Simulation summary

ωB97X-D3(BJ) run on product complex of the gas-phase protolysis Rh(cod)Cp + N2H4 → Rh(NH2NH)(cod) + CpH, singlet; cod: 1,5-cyclooctadiene finished: entropy with respect to the infinitely separated reactants (298 K, 1 bar) = -188.1 J/(mol K), q_Hirshfeld (first reactant fragment) = 0.01 e
ωB97M-V//ωB97X-D3(BJ) run on gas-phase dissociative electron attachment e⁻ + Ge(OH)(Me-amd) → Ge(OH)⁻ + Me-amd, Me-amd: N,N'-dimethylacetamidinato (remark: not checked against measurements) finished: minimum energy thermochemically required for the reaction at 0 K = 3.10 eV
rev-vdW-DF2 run on In-doped stepped Ru(10-15) (one dopant atom on the Ru site 3.9 Å below the surface) finished: height h of In above the top atoms of the bare surface = -3.82 Å, Δr(In) relative to the lattice site = 0.07 Å, d_min(In–Ru) = 2.71 Å, net Bader charge of In = 0.52 e, maximum host-atom displacement = 0.17 Å
PBEsol run on otherwise H-covered Si(110), band of the bend of SiH bonded to three Si (2 modes per cell) at the reacting site after the step GeH4(g) → GeH3* + H* (at two bonded surface atoms (bare Si and bare Si)), 1.3 nm² cell (remark: not checked against measurements; the product may have lower forms; rough, from few k-points) finished: absolute IR intensity A per cell (E ∥ surface, both directions summed) = 530 km/mol
CCSD(T)//ωB97X-D3(BJ) run on gas-phase dissociation GeH2Ph → GeH2 + Ph (remark: not checked against measurements) finished: dissociation energy at 0 K = 2.68 eV
HSE06 + Boltzmann transport with a constant mean free path run on ε-ZrH2 (space group I4/mmm), r2SCAN structure (remark: not checked against measurements) finished: Δρ⊥/ρ0 (orbital, averaged over three axes, Bλ = 100 T·nm) = 1.6 %, Δρ⊥/ρ0 (orbital, averaged over three axes, Bλ = 1000 T·nm) = 72 %, orbital magnetoresistance with field parallel to current (average of three axes, B times mean free path = 100 T nm) = 0.84 %, orbital magnetoresistance with field parallel to current (average of three axes, B times mean free path = 1000 T nm) = 25 %
r²SCAN+rVV10 run on one cesium atom on a suspended hexagonal BN single layer with a four-atom nanopore centred on a missing B site, its three neighbours also missing, where it lands finished: net Bader charge of Cs = 0.83 e, Hirshfeld spin moment of Cs = 0.10 μB, net spin moment = 1 μB, r_min(Cs–B) = 3.28 Å
PBEsol ΔSCF on r²SCAN+rVV10 geometries run on a-Al2O3 (7.2 OH/nm²), Al atom (in C2H6Al; bonded to 2 C, and to 2 O of the surface) of reacted AlMe3 (split into C2H6Al (on O) and CH3 (on Al)), coverage 0.90 per nm² (remark: its lab check passed, but had no case like this; one small patch, and a learned potential made the glass; the surface is metastable, as it has a lower form; other products may be lower) finished: ΔEB(Al 2p3/2) relative to the substrate line = -0.74 eV
HSE06 run on wurtzite ZnO (space group P63mc), palladium-for-zinc substitution (Pd_Zn), net spin 2 μB at charge +2 and 3 μB at charge +1 finished: mass-weighted structural difference ΔQ = (Σ mi ΔR_i²)^½ between charge states +2 and +1 = 6.99 amu^½ Å, largest atomic displacement between the +2 and +1 charge states = 0.89 Å
RPBE run on coincidence interface of IrAl(110) with Ta-terminated WC-type TaN(0001), matched at 9:16 surface cells, rotated by 5.9°, TaN strained by -0.4% and -4.2% (remark: the same calculation in r2SCAN missed its lab check; an idealized interface; the partner is strained, as a thick film wouldn't be) finished: interfacial adhesion energy = 4.09 J/m2
transition-state theory with Eckart tunneling on PW6B95-D3(BJ)//ωB97X-D3(BJ) run on addition channel of the gas-phase MoO2I2 + SiH2Cl2 reaction leading to MoO(SiH2ClO)ClI2 (remark: not checked against measurements; may be far slower at low pressure) finished: log10 of the bimolecular rate constant in cm³/(molecule·s) at 100 °C (high-pressure limit) = -24.3, log10 of the bimolecular rate constant in cm³/(molecule·s) at 200 °C (high-pressure limit) = -22.4, log10 of the bimolecular rate constant in cm³/(molecule·s) at 300 °C (high-pressure limit) = -21.2, log10 of the bimolecular rate constant in cm³/(molecule·s) at 400 °C (high-pressure limit) = -20.3
r²SCAN+rVV10 run on 2×1 reconstruction of the clean Ge(001) surface, reaction Se (adatom) + Ge (top layer) → Se (top layer) + Ge (adatom) (incorporation of an adatom), 2.56 nm² cell finished: average Se adatom–substrate bond length = 2.41 Å, mean Se-host bond distance (Se in the surface layer) = 2.56 Å
rev-vdW-DF2 run on CH3CH* decomposition to CH3* and CH* over the Si-terminated (210) facet of TiSi (lattice parameters ordered b < c < a) finished: d(C–C) at the saddle point for the bond being cleaved = 2.21 Å, modulus of the imaginary harmonic frequency of the transition structure on a rigid slab = 418 cm-1, net Bader charge of the adsorbate at the transition state = -1.51 e, ZPE(TS) − ZPE(reactant state) = -0.11 eV
CCSD(T) with measured sublimation enthalpies run on reaction IrCp(CO)2(g) + 1/2 CH3CH2OH(g) → Ir(s) + CpH(g) + 1/2 CH3CHO(g) + 2 CO(g) finished: enthalpy of reaction at 298 K = 1.33 eV
LAK + defect scattering theory run on cubic RuSi (space group Pm-3m), platinum-for-ruthenium substitution (Pt_Ru) (remark: not checked against measurements; may not be converged with the cell's size; spin-orbit coupling would change it) finished: dilute-limit defect resistivity per at.% = 1.61 μΩ cm per at.%
PBE0-D3(BJ) run on gaseous WO2I finished: μ = 2.78 D, orbital energy of the HOMO, ε_HOMO = -7.70 eV, calculated frontier orbital energy gap = 3.93 eV, vibrational energy at 0 K = 17.0 kJ/mol, S° at 298 K = 347 J/(mol K)
ωB97M-V//ωB97X-D3(BJ) run on gaseous Ru(C4H6)(CO)2, name: (butadiene)dicarbonylruthenium (remark: not checked against measurements) finished: vertical ionization potential = 8.07 eV, first adiabatic ionization energy = 6.99 eV, vertical electron affinity (VEA) = 0.89 eV, electron affinity E(optimized neutral) − E(optimized anion) = 1.20 eV, negative-ion vertical detachment energy = 1.52 eV
LAK on r²SCAN geometries run on amorphous InGaZnO4 generated with a cooling rate of 270 K/ps, 96 O atoms, defect-free, quenched sample 7 (remark: such values missed their lab check; a learned potential made the glass) finished: avg. ¹⁷O QCC magnitude (C_Q, all sites) = 3.52 MHz, average absolute ¹⁷O NQCC (C_Q) across the 46 sites bonded to 3 metal cations = 4.61 MHz, average absolute ¹⁷O NQCC (C_Q) across the 48 sites bonded to 4 metal cations = 2.54 MHz
r²SCAN+rVV10//rev-vdW-DF2 run on reaction Rh(acac)(CO)2* + O* → Rh(CH3C(O)CHC(CH2)O)(CO)2* + OH* on Rh(111) precovered with 7.6 O per nm², 1.57 nm² cell, acac: acetylacetonate (remark: the same calculation in rev-vdW-DF2 missed its lab check on clean surfaces' barriers; the layer rearranges into a higher form than its reference, and a lower one may exist; the search may have missed a lower arrangement of the layer; the slab's lower magnetic state isn't used) finished: activation barrier with respect to the separately adsorbed reactants = 0.90 eV
HSE06 on r²SCAN geometries run on amorphous In-Ga mixed oxide with a molar In-to-Ga ratio of 1:1, O atom (of a hydroxyl; neighbours In at 2.17 Å (which has 6 O), In at 2.29 Å (7 O), In at 2.31 Å (5 O); H at 0.979 Å; 0.98 Å from the defect) at interstitial H (charge -1; as a hydroxyl; nearest metals In at 2.4 Å, Ga at 2.5 Å, In at 2.5 Å, In at 2.7 Å and Ga at 3.0 Å) (remark: such values missed their lab check; a learned potential made the glass; metals trap two of the electrons, and in HSE06 such forms are almost never as stable as charge +1; includes a lasting rearrangement of the glass) finished: C_Q (e²qQ/h) of ¹⁷O = -5.21 MHz, quadrupolar asymmetry = 0.54
harmonic transition-state theory on RPBE//rev-vdW-DF2 run on reaction SiC* → C* + Si* on Si-terminated CoSi2(111) (remark: the surface itself rearranges) finished: log10(k_rev/s⁻¹) at 300 °C, per site at unit coverages = 6.9
PBE0-D3(BJ)//ωB97X-D3(BJ) run on gas-phase dissociative ionization e⁻ + SiF4(PMe3) → SiF4⁺ + PMe3 + 2 e⁻ (remark: not checked against measurements) finished: minimum energy thermochemically required for the reaction at 0 K = 15.27 eV
a collision-limit estimate on ωB97M(2)//PBE0-D3(BJ) run on gas-phase reaction BF3(py) → BF3 + pyridine, py: pyridine (remark: not checked against measurements) finished: log10 k∞ (s⁻¹), upper bound, 200 °C = 6.6, log10 k∞ (s⁻¹), upper bound, 300 °C = 8.5, log10 k∞ (s⁻¹), upper bound, 400 °C = 9.8
r²SCAN on rescaled PBEsol geometries run on cubic Pt (space group Fm-3m), free-standing wire, 0.73 nm across and running along [111],, 19 atoms per repeat (remark: not checked against measurements) finished: formation energy per atom relative to the parent bulk crystal at 0 K = 1.100 eV atom⁻¹, excess energy normalized by the nominal surface area at 0 K = 2.12 J/m2